DFT results

Co1 Pd1 Si2 Zr1 (space group C2) | GGA-PBEsol | volume: 14 Å³/atom